DFT results

Q: What does harmonic transition-state theory on rev-vdW-DF2 give for the surface reaction TiI3* → TiI2* + I* on the Al-terminated γ-TiAl(110) surface (remark: this method missed its lab check on barriers)?
A: The log10 of the forward rate constant in s⁻¹ (200 °C) is 8.8, the log10 of the forward rate constant in s⁻¹ (300 °C) is 9.4, the log10 of the forward rate constant in s⁻¹ (400 °C) is 9.8 and the log10 of the backward rate constant in s⁻¹ (300 °C, per site at unit coverages) is 11.2.

Q: What does harmonic transition-state theory on r2SCAN+rVV10//rev-vdW-DF2 give for the reaction cyclo[C(CCH)CHCHCHCHCH]* → cyclo[C(CCH)CCHCHCHCH]* + H* on Mo(110) precovered with 10.7 O per nm² (slab area 1.12 × 10⁻¹⁴ cm² per cell) (remark: the same calculation in rev-vdW-DF2 missed its lab check on clean surfaces' barriers; the layer rearranges into a higher form than its reference, and a lower one may exist; the layer rearranges into a lower form than its reference; the layer has a lower arrangement that the search missed)?
A: The log10 of the backward rate constant in s⁻¹ (300 °C, per site at unit coverages) is 3.2.

Q: What does optB88-vdW//r2SCAN+rVV10 give for the reaction [C2H3O2]* + Hf(NMe2)4 → NMe2* + [C2H3O2]Hf(NMe2)3* (Hf(NMe2)4 = tetrakis(dimethylamido)hafnium) at a full inhibitor layer of acetic acid (bound by AcOH → C2H3O2* + ½ H2; 6.7 per nm²), less one molecule per cell, on clean Cu(111) (1.48 nm² of surface per supercell) (remark: not checked against measurements; the top may be a constrained point on the way into the layer)?
A: The transition-state energy (relative to the separated reactants) is -0.56 eV.

Q: What does ωB97X-D3(BJ) give for gaseous WCl2(OH)⁻ (triplet, anion of: dichloro(hydroxo)tungsten) (remark: a ground state's spin is unsure)?
A: The zero-point energy is 0.406 eV, the lowest harmonic wavenumber is 76 cm-1 and the highest harmonic wavenumber is 3667 cm-1.

Q: What does DFT (PBEsol) give for polar orthorhombic Hf$_{0.5}$Zr$_{0.5}$O$_{2}$ (space group Pca2_1) with 6.25% of the cations replaced by Al and 6.25% by Ta ((001) film, -2% biaxial strain, Hf$_{14}$Zr$_{14}$Al$_{2}$Ta$_{2}$O$_{64}$ SQS cell, single domain, axis 1 = long axis, axis 3 ∥ P (fluorite reference)) (remark: not checked against measurements)?
A: The piezoelectric constant d33,f of a clamped film (along its normal) is -2.01 pm/V.

Task: estimate the RPBE//rev-vdW-DF2 result for CHOH(ads) → CH(ads) + OH(ads) on mixed-terminated (Ni/Si) NiSi(111) (remark: not checked against measurements).
Answer: reaction energy (each species adsorbed separately) -1.74 eV

Task: estimate the RPBE + defect scattering theory result for Al on Cu's site in Cu3Al [Pmmn] (the 4e Cu site, with the a axis shorter than b) (remark: not checked against measurements).
Answer: residual resistivity in the dilute limit (averaged over directions) 2.28 μΩ cm per at.%

Q: What does optB88-vdW//r2SCAN+rVV10 give for the reaction [C4H9O3P]H* + MoCl5 → [C4H9O3P]MoCl4* + HCl at a full inhibitor layer of butylphosphonic acid (bound by BuPO3H2 + OH* → PC4H10O3* + H2O; 4.7 per nm²) on a-Ta$_{2}$O$_{5}$ with an OH site density of 4.7 sites/nm² (1.27 nm² of surface per supercell) (remark: not checked against measurements; an unconfirmed saddle; one patch of a glass that a learned potential made; the slab has a lower form)?
A: The transition-state energy (relative to the separated reactants) is 1.54 eV and the activation barrier (from the adsorbed state) is 2.35 eV.

Task: estimate the PBEsol on r2SCAN geometries result for Tl dissolved interstitially in a-SiCN:H with 39% H (q = +1, midgap Fermi level, mean over the most stable site in each supercell) (remark: not checked against measurements; the glass is a bond-switching model; the glass settled further in some cells).
Answer: solution energy (against bulk Tl) 1.13 eV and solution energy (against a free Tl atom) -1.26 eV

Q: What does DFT (r2SCAN) give for CoSi2 [Fm-3m] (fluorite-type structure, under a constant hydrostatic pressure of 4 GPa, in shear on (001) along [110], other stresses relaxed, stress and strain counted from the hydrostatic state) (remark: the structure may change to another form before the highest stress; past the first instability in r2SCAN)?
A: The shortest Co-Si distance (among the unstrained crystal's neighbours, at the highest stress) is 2.17 Å, the longest Co-Si distance (among the unstrained crystal's neighbours, at the highest stress) is 2.64 Å, the shortest Si-Si distance (among the unstrained crystal's neighbours, at the highest stress) is 2.39 Å and the longest Si-Si distance (among the unstrained crystal's neighbours, at the highest stress) is 3.04 Å.

Q: What does HSE06-D3(BJ)//r2SCAN+rVV10 give for the reaction Mg (adatom) + Ga (top layer) → Mg (top layer) + Ga (adatom) (incorporation of an adatom) on adsorbate-free GaN(11$\bar{2}$0) (slab model with a 1.14 nm² lateral cell) (remark: not checked against measurements)?
A: The incorporation energy (negative if favourable) is -0.74 eV.

Q: What does r2SCAN on HSE06 geometries give for the V$_{Al}$ defect in sapphire (alumina) (charge -1, spin 1, about C1 symmetry, nucleus: Al with 6 O at 1.82 to 1.97 Å, 1.93 Å from the atom with the most spin) (remark: the isotropic part lacks core polarization)?
A: The isotropic ²⁷Al hyperfine coupling a is -9.96 MHz and the axial ²⁷Al hyperfine coupling b (A∥ = a + 2b) is 0.54 MHz.

Q: What does PBEsol ΔSCF on r2SCAN+rVV10 geometries give for a C atom (in C3H9Si; bonded to 3 H and Si; one of 3 alike) of reacted SiMe3Cl (split into C3H9Si (on O) and Cl (on Zr)) on clean ($\bar{1}$11)-oriented monoclinic ZrO$_{2}$ surface (coverage = 0.75/nm2) (remark: not checked against measurements; other products may be lower)?
A: The core-level C 1s binding-energy shift (relative to C bonded to 3 H and Si in gaseous SiMe3Cl) is -0.81 eV.

Task: estimate the transition-state theory on rev-vdW-DF2//r2SCAN+rVV10 (no better than guessing on published processes) result for the initial uptake of bis(ethylcyclopentadienyl)ruthenium after the inhibitor butylphosphonic acid (100 Pa; a layer with a one-molecule gap in each cell wherever it stays, which leaves SiOCH with none) on bare Cu(111) versus methylated amorphous SiO2 (a model of SiOCH), with 2.8 Si-CH3 and 1.4 OH per nm² (precursor at 10 Pa) (remark: this method missed its lab check on sticking probabilities; first steps on ideal surfaces, not a film's selectivity; one patch of a glass that a learned potential made; the slab may have a lower form; this approach missed its lab check on selectivity; uptake on Cu(111) is rough; uptake on SiOCH may be too high).
Answer: log10 of the uptake rate on Cu(111) over that on SiOCH (250 °C) -10.1 and log10 of the uptake rate on Cu(111) over that on SiOCH (350 °C) -9.0

Task: estimate the r2SCAN-D4//ωB97X-D3(BJ) result for the gas-phase dissociation AlCl(NH2) → AlCl + NH2 (remark: not checked against measurements).
Answer: bond dissociation energy at 0 K 2.65 eV

Task: estimate the RPA+rSE@PBEsol//r2SCAN+rVV10 result for HBr on 1 ML H-capped Si(111) (one H atop each top Si) (adsorbed as the whole molecule, 0.87 per square nanometre) (remark: not checked against measurements).
Answer: adsorption energy (negative if bound) -0.12 eV

Q: What does r2SCAN+rVV10 give for monoclinic (P21/c) ZrO2 with Sr on 3.12% of the cation sites and compensating vacancies on 1.56% of the O sites (clamped to the polar phase's (111) plane at +3% biaxial strain, in its own lowest orientation, one quasi-random Zr31SrO63 cell) (remark: not checked against measurements)?
A: The mean static permittivity (at fixed strain) is 21.4, the static permittivity normal to the film (at fixed strain, with its long axis at about 55° to the film's normal, its twofold axis at about 55° to the film's normal and the normal within its obtuse angle) is 21.9, the mean optical permittivity is 4.94, the lowest principal static permittivity (at fixed strain) is 17.8, the middle principal static permittivity (at fixed strain) is 22.5 and the highest principal static permittivity (at fixed strain) is 23.8.

Task: estimate the B2GP-PLYP-D3(BJ)//ωB97X-D3(BJ) result for the electron-attachment-induced fragmentation of vapor-phase ScO(OH) into Sc(OH)⁻ and neutral O (remark: not checked against measurements).
Answer: thermochemical threshold energy at 0 K 6.29 eV

Task: estimate the r2SCAN with semicore states result for an O atom (bonded to 2 In and 2 Zn at 1.96 to 2.32 Å) in low-density a-InGaZnO$_{4}$ model with ρ = 4.75 g·cm⁻³ (undefected host, quenched structure no. 4) (remark: such values missed their lab check; a learned potential made the glass).
Answer: quadrupole coupling C_Q of ¹⁷O -2.90 MHz

Q: What does DFT (r2SCAN) give for a Zn atom (bonded to 4 O; 3.84 Å from the defect) at an O vacancy holding one H (charge -1; as H on metal; the missing O was bonded to 2 In and 2 Zn; nearest metals Zn at 2.0 Å, Zn at 2.1 Å, In at 2.1 Å, In at 2.3 Å and In at 3.7 Å) in amorphous In-Ga-Zn oxide (In:Ga:Zn = 5:1:6) (remark: not checked against measurements; a learned potential made the glass; metals trap two of the electrons, and in HSE06 such forms are almost never as stable as charge +1; includes a lasting rearrangement of the glass; without the cell's charged background, about 0.2 eV higher per unit of positive charge; with the core hole its sign may differ)?
A: The initial-state Zn 1s binding-energy shift (relative to its element's mean in the defect-free film) is 0.24 eV and the initial-state Zn 1s binding-energy shift (relative to the same atom without the defect) is 0.06 eV.

Q: What does ωB97X-D3(BJ) give for Ti(N(CH$_{3}$)$_{2}$)4 + Si$_{2}$H$_{6}$ → Ti(N(CH$_{3}$)$_{2}$)3(SiH$_{3}$) + SiH$_{3}$N(CH$_{3}$)$_{2}$ (silylation, gas phase)?
A: The reaction entropy at 298 K and 1 bar is 14.8 J/(mol K) and the zero-point contribution to the reaction enthalpy is 5.1 kJ/mol.

Q: What does harmonic transition-state theory on optB88-vdW//rev-vdW-DF2 give for the reaction TiI4* + Si* → TiI3* + SiI* on Si-terminated C54-TiSi2(111) precovered with 8.8 Si per nm² (slab area 1.36 × 10⁻¹⁴ cm² per cell) (remark: the same calculation in rev-vdW-DF2 missed its lab check on clean surfaces' barriers; may be too fast, as any rise to the separated fragments isn't counted)?
A: The log10 of the forward rate constant in s⁻¹ (200 °C, per site at unit coverages) is 8.2, the log10 of the forward rate constant in s⁻¹ (300 °C, per site at unit coverages) is 8.9 and the log10 of the forward rate constant in s⁻¹ (400 °C, per site at unit coverages) is 9.4.

Q: What does r2SCAN with a full core hole give for an O atom (neighbours In at 2.11 Å (which has 5 O), In at 2.18 Å (5 O), In at 2.28 Å (5 O), In at 2.46 Å (6 O)) in In-Zn-O in the amorphous phase (In:Zn at. ratio 1:1) (undefected host, quenched structure no. 3, broadening width 1 eV, energies corrected to reproduce the experimental peak in ZnO) (remark: not checked against measurements; a learned potential made the glass)?
A: The peak cross-section of the O K-edge absorption (1st of 3 peaks) is 0.99 Mb, the peak cross-section of the O K-edge absorption (2nd of 3 peaks) is 0.94 Mb and the peak cross-section of the O K-edge absorption (3rd of 3 peaks) is 0.27 Mb.

Task: estimate the B2GP-PLYP-D3(BJ)//ωB97X-D3(BJ) result for the gas-phase dissociative ionization e⁻ + AuH → Au + H⁺ + 2 e⁻ (remark: not checked against measurements).
Answer: thermochemical threshold energy at 0 K 16.53 eV